Task: estimate the transition-state theory on r2SCAN+rVV10 result for the reaction O-H* + Mo(NMe2)4 → O-Mo(NMe2)3* + HNMe2 (Mo(NMe2)4 = tetrakis(dimethylamido)molybdenum) on hydroxylated ZrO2(-111) in the monoclinic phase, with 4.5 bridging OH/nm² (1.33 nm² cell, gas at 10 Pa) (remark: this method missed its lab check on sticking probabilities; a lower path may exist; its electronic state is in doubt).
Answer: log10 of the fraction of impinging molecules that react at 250 °C -1.1

Q: What does ωB97M-V//ωB97X-D3(BJ) give for the gas-phase dissociation Mo(NtBu)H⁺ → MoH⁺ + NtBu (remark: not checked against measurements; unsure, as CCSD(T) disagrees)?
A: The dissociation energy at 0 K is 4.95 eV.

Task: estimate the rev-vdW-DF2 result for Fe substituting for Pt in free-standing monolayer 1T-PtSe2 (remark: such values missed their lab check).
Answer: (+1/0) charge transition level above the VBM -0.08 eV, (+1/0) charge transition level below the CBM 1.39 eV, (+1/0) transition level referenced to vacuum -5.94 eV, (0/−1) charge transition level above the VBM 1.00 eV, (0/−1) charge transition level below the CBM 0.30 eV and (0/-1) transition level referenced to vacuum -4.86 eV

Q: What does DFT-r2SCAN give for an O atom (neighbours In at 2.07 Å (which has 6 O), In at 2.10 Å (5 O), In at 2.12 Å (5 O); 2.43 Å from the defect) at an O vacancy (charge +2; the missing O was bonded to 2 In, 1 Ga and 1 Zn; nearest metals Zn at 2.2 Å, In at 2.5 Å, In at 2.6 Å, Ga at 3.0 Å and Ga at 3.3 Å) in low-density a-InGaZnO4 (ρ = 5.53 g/cm³) (remark: such values missed their lab check; a learned potential made the glass; includes a lasting rearrangement of the glass)?
A: The ¹⁷O C_Q is 3.38 MHz and the η (EFG) is 0.54.

Task: estimate the transition-state theory on rev-vdW-DF2//r2SCAN+rVV10 result for the reaction O-H* + Ru(tmm)(CO)3 → O-Ru(CO)3(tmm·H)* (Ru(tmm)(CO)3 = tricarbonyl(trimethylenemethane)ruthenium) at a full inhibitor layer of (dimethylamino)trimethylsilane (bound by SiMe3(NMe2) + H* → SiC3H9* + C2H7N; 2.8 per nm²), less one molecule per cell, on a-SiO2 (4.1 OH/nm²) (1.45 nm² cell, gas at 10 Pa) (remark: not checked against measurements; one patch of a glass that a learned potential made; the slab has a lower form; with estimated vibrations).
Answer: Arrhenius activation energy of the surface reaction starting from the adsorbed state at 250 °C 1.57 eV, log k (base 10, k in s⁻¹) for the surface reaction from the adsorbed state at 250 °C -3.2, log10 of the backward rate constant (s⁻¹) at 250 °C 2.9 and log10 of the one-way (forward) rate per site in s⁻¹ at 250 °C, with no reverse reaction -12.6

Task: estimate the RPBE ΔSCF on r2SCAN+rVV10 geometries result for a surface Ru atom (bonded to 6 Al and 4 Ru, and to C of the adsorbate; 0.1 Å above the adsorbate-free surface's top heavy atom; one of 2 alike) beside reacted CF2 (split into CF (on Ru) and F (on Al)) on bare RuAl(110) (coverage 1.00 per nm²) (remark: its lab check passed, but had no case like this; other products may be lower).
Answer: Ru 3d5/2 CLS relative to the substrate component 0.42 eV

Task: estimate the ωB97X-D3(BJ) result for gaseous PO2H⁻ (doublet, anion of: hydridodioxophosphorus).
Answer: P–O distance (center to ligand) 1.507 Å, P–H distance 1.457 Å, θ_H-P-O 106 degrees and O-P-O bond angle 123 degrees

Task: estimate the harmonic transition-state theory on rev-vdW-DF2 result for the reaction AlH(CH3)Cl* → AlH(CH3)* + Cl* on Al/Ir-terminated IrAl(110) (remark: this method missed its lab check on barriers; a bond is so stretched that an adsorbate may be little more than its pieces).
Answer: lg(k_fwd/s⁻¹) at 200 °C 10.0, lg(k_fwd/s⁻¹) at 300 °C 10.4, lg(k_fwd/s⁻¹) at 400 °C 10.7 and log10 of the reverse rate coefficient in s⁻¹ per surface site at 300 °C, for unit coverages of the reacting species 11.6